Simulation summary

Crystal; Space group; Theory; Result
hexagonal Hf3 Rh9 Si2 Y3; P-62m, No. 189; DFT (r2SCAN); "Y 4d projected DOS at the Fermi level (states/eV per Y atom) 0.20; Hf 5d projected DOS at the Fermi level (states/eV per Hf atom) 0.18; Rh 4d projected DOS at the Fermi level (states/eV per Rh atom) 0.19; Si 3p projected DOS at the Fermi level (states/eV per Si atom) 0.17"
TiP2Se6; R3; hybrid DFT (HSE06); calculated E_gap 1.94 eV
KAgMnBr6; P312; r2SCAN+U+rVV10; "average atomic basin volume of potassium from Bader analysis 22.0 Å3; average atomic basin volume of silver from Bader analysis 16.6 Å3; average atomic basin volume of manganese from Bader analysis 11.6 Å3; average atomic basin volume of bromine from Bader analysis 38.3 Å3"
orthorhombic C2H7N7O3; Fdd2, No. 43; r2SCAN+rVV10; ΔE(VB1–VB2) 0.00 eV
monoclinic As1 Pa1 S4; C2, No. 5; r2SCAN+rVV10; calculated E_gap 1.41 eV
Fe3Ga; I4/mmm; DFT (r2SCAN); "bare Drude plasma energy 6.30 eV; minimum Drude plasma frequency over polarization directions 6.21 eV; lowest plasmon energy 17.83 eV; plasmonic figure of merit −ε′/ε″ at 633 nm 0.15; solar absorptance of an opaque sample 38 %; visible light transmittance of a 10 nm film 26 %"
orthorhombic Ce2 Sn5; Cmmm, No. 65; DFT (r2SCAN); DOS(EF) 0.59 per eV per atom
orthorhombic strontium tantalum oxynitride; Ama2, No. 40; DFT (r2SCAN); "energy above the hull (EAH) 0.0 meV atom⁻¹; energy of cohesion 6.72 eV atom⁻¹; density 8.00 g/cm³; spin-orbit-corrected formation energy per atom -2.673 eV atom⁻¹"